First-principles data

We ran GGA-PBEsol on a neutral Cr vacancy in MgCr2O4 (space group I41/amd) (28-atom cell) and found that its net spin moment of the cell is 2.063 μB and its largest spin moment on one atom is 2.648 μB.

We ran DFT-LDA on a neutral vacant Na site (VNa) in sodium metasilicate (space group Cmc21) (36-atom cell) and found that its net spin moment of the cell is 0.994 μB and its largest spin moment on one atom is 0.128 μB.

When a neutral vacant Zn site (VZn) (site 1 of 3) in MgZn3O4 (space group P3m1) (32-atom cell) is calculated with WC (remark: doubtful: the moment doesn't fit the electron count, so bands are partly filled on this k-mesh), the net spin moment of the cell is 1.751 μB and the largest spin moment on one atom is 0.225 μB.

We ran GGA-PBEsol on Ga-site Cd (CdGa) in GaAlO3 (space group R3c) (1 in 8) and found that its net spin moment of the cell is 1 μB and its largest spin moment on one atom is 0.099 μB.

When a neutral C interstitial in Cu2FeSnSe4 (space group I-42m) (32-atom cell) is calculated with r²SCAN (remark: doubtful), the net spin moment of the cell is 0.611 μB.

We ran GGA-PBE on Br substituting for S (site 2 of 3) in wurtzite-stannite Cu2CdGeS4 (space group Pmn21) (12.5% Br) (remark: doubtful: the moment doesn't fit the electron count, so bands are partly filled on this k-mesh) and found that its net spin moment of the cell is 0.533 μB and its largest spin moment on one atom is 0.072 μB.

We ran GGA-PBEsol on Hf-site Y (YHf) in monoclinic hafnium oxide (1 in 8) (remark: doubtful) and found that its net spin moment of the cell is 0.180 μB and its largest spin moment on one atom is 0.023 μB.

When Hf-site vanadium in Li6Hf2O7 (space group C2/c) (1 in 4) is calculated with r²SCAN, the net spin moment of the cell is 1 μB and the largest spin moment on one atom is 0.971 μB.

When As substituting for Se (3-fold site) in rhombohedral Bi2Se3 (space group R-3m) (4.76% As) is calculated with HSE (remark: doubtful), the net spin moment of the cell is 0.244 μB and the largest spin moment on one atom is 0.045 μB.

When Ga-site Ru (RuGa) (site 1 of 3) in InGaP2 (space group P3m1) (1 in 9) is calculated with PBE0 (remark: doubtful), the net spin moment of the cell is 1 μB and the largest spin moment on one atom is 0.602 μB.

When S-site Cl (ClS) (6-fold site) in CsSbS2 (space group P21/c) (12.5% Cl) is calculated with PBE+D3(BJ), the net spin moment of the cell is 1 μB and the largest spin moment on one atom is 0.756 μB.

When a neutral vacant O site (Va_{O}) (site 3 of 4) in Sr3VMnO8 (space group R3m) (26-atom cell) is calculated with GGA-PBEsol, the net spin moment of the cell is 5.999 μB.

We ran TASK on neutral Ga on the Se site (GaSe) in Ga4SeS3 (space group P3m1) (under -0.8% of biaxial strain in the (0001) plane, 32-atom cell) (remark: doubtful) and found that its net spin moment of the cell is 0.124 μB and its largest spin moment on one atom is 0.010 μB.

When a neutral vacant In site (VIn) in LiInSnO4 (space group Pmc21) (28-atom cell) is calculated with GGA-PBE, the net spin moment of the cell is 3 μB and the largest spin moment on one atom is 0.551 μB.

When Fe substituting for Pd (next to 3 Au, 2 In, 3 Pd and 3 Sn) in Pd2AuInSn (space group P3m1) (1 in 12) is calculated with r²SCAN (remark: doubtful), the net spin moment of the cell is 2.542 μB.

We ran PBE+D3(BJ) on Se-site Cl (ClSe) in silicon diselenide (space group Ibam) (25% Cl) and found that its net spin moment of the cell is 1 μB and its largest spin moment on one atom is 0.229 μB.